crystal  system  method  remark  dissociation energy at 0 K [eV]
the gas-phase dissociation Ru(Me-amd)(CO)2⁺ → Ru(Me-amd)(CO)⁺ + CO  Me-amd: N,N'-dimethylacetamidinato  ωB97M-V//ωB97X-D3(BJ)  not checked against measurements; far from the other functionals; a ground state's spin is unsure  1.54
gas-phase dissociation Ti(NMe2)(OH)2⁺ → Ti(OH)2 + NMe2⁺  -  ωB97M-V//ωB97X-D3(BJ)  not checked against measurements; unsure, as CCSD(T) disagrees; a ground state's spin is unsure; the ion is taken intact, though it has a lower isomer  5.64